r2SCAN meta-GGA gives an O atom (of a hydroxyl; neighbours In at 2.15 Å (which has 5 O), In at 2.20 Å (6 O), In at 2.25 Å (6 O); H at 0.986 Å; 0.99 Å from the defect) at interstitial H (charge +1; as a hydroxyl; nearest metals In at 2.5 Å, In at 2.7 Å, Ga at 2.7 Å, In at 2.7 Å and In at 2.9 Å) in amorphous In-Ga oxide (In:Ga = 2:1) (remark: such values missed their lab check; a learned potential made the glass) a ¹⁷O C_Q of -5.14 MHz and a η (EFG) of 0.31. HSE06 on r2SCAN geometries gives an O atom (bonded to 1 In, 1 Ga and 1 Zn; 3.10 Å from the defect) at interstitial H (charge -1; as a hydroxyl; nearest metals Zn at 2.5 Å, Ga at 2.5 Å, Ga at 2.6 Å, Zn at 2.9 Å and Ga at 3.1 Å) in a-InGaZnO (In:Ga:Zn = 1:2:1) (remark: such values missed their lab check; a learned potential made the glass; it may ionize in a larger cell; metals trap two of the electrons, and in HSE06 such forms are almost never as stable as charge +1; includes a lasting rearrangement of the glass) a ¹⁷O C_Q of 5.03 MHz.